First-principles data

A neutral Al vacancy in TaPt6Al [P4/mmm] (32-atom cell) was studied in GGA-PBEsol, where its DOS within ~0.4 eV of EF equals 0.431 states/eV per atom.